First-principles data

The band of the bend of OH bonded to Si (mixed with the motion of the slab's own bonds; the lower in wavenumber of 2 such; one mode per cell) at the reacting site after the step O-HfBr3* + NH3 → O-HfBr2(NH2)* + HBr (earlier: HfBr4 binds at O-H and loses Br as HBr) on OH-terminated α-cristobalite SiO₂(101) with 4.9 single Si-OH groups per nm² (supercell cross-section 1.6 nm²) was studied in rev-vdW-DF2 (remark: such values missed their lab check in r2SCAN+rVV10; the product may have lower forms; less sure, as it couples to atoms that were held), where its harmonic frequency equals 848 cm-1.